DFT results

TlInF₆ in R3̄, rhombohedral; DFT (r2SCAN); elastic stiffness c33 68.36 GPa; elastic stiffness c44 34.66 GPa; Poisson's ratio (Voigt–Reuss–Hill average) 0.231; polycrystalline longitudinal elastic wave velocity vl 2.893 km/s; aggregate shear-wave velocity VS 1.712 km/s; Debye temperature derived from elastic moduli 228.9 K